First-principles data

compound  symmetry  functional  γ_surf [J m-2]
(1 1 2) YAsTe surface  Pnma  DFT (r2SCAN)  0.7